Computed values

IrRu in P-3m1 / r²SCAN / bulk modulus B_0: 359 GPa
La4Ge2SSe in Cmmm, #65 / PBEsol / bulk modulus B_0: 69 GPa